{"compound": "Sr3Ga4", "space_group": "Immm", "method": "WC", "remark": "without LO-TO splitting", "ω_max(Γ) [cm-1]": 199}
{"compound": "TaNbSi3C5", "space_group": "P3m1", "system": "at 4.5 GPa", "method": "PBEsol", "average volume per atom [Å3/atom]": 11.6}
{"compound": "orthorhombic ZnSr₂O₃", "space_group": "Immm, #71", "method": "r2SCAN", "average volume per atom [Å3/atom]": 14.9}
{"compound": "TiCo3Zn2", "space_group": "P4/mmm", "method": "r2SCAN", "average volume per atom [Å3/atom]": 11.8}